Simulation summary

MoSi₂ (I4/mmm, No. 139), gold-on-silicon substitution (Au_Si) by r2SCAN (remark: not checked against measurements; may not be converged with the cell's size) => solution energy of Au relative to bulk Au and bulk Si 2.88 eV
W monomer on monolayer MoS₂ by PBEsol (remark: the same calculation in r2SCAN+rVV10 missed its lab check on metal adatoms; the adatom is metastable, as it's lower once it enters or rearranges the surface) => adatom adsorption energy E_ads (gas-phase atom as zero, negative if bound) -2.549 eV